r²SCAN+U+rVV10 gives Cs<sub>3</sub>CrBr<sub>6</sub> (space group P2<sub>1</sub>/c) a mean Bader charge (Cs) of 0.85 e, a mean Bader charge (Cr) of 1.52 e and a mean Bader charge (Br) of -0.68 e.

r²SCAN+rVV10 predicts that BiGaSe (space group P3m1) has a states at the Fermi level of 0.16 per eV per atom.

r²SCAN+U predicts that FeAsO2Cl (space group P21/m) has a volume of 15 Å³/atom.

DFT-r2SCAN predicts that In<sub>3</sub>Ga<sub>2</sub>Sn<sub>4</sub> (space group C2/c) has a mean Bader basin volume (In) of 26.9 Å³, a mean Bader basin volume (Ga) of 21.1 Å³ and a mean Bader basin volume (Sn) of 28.8 Å³.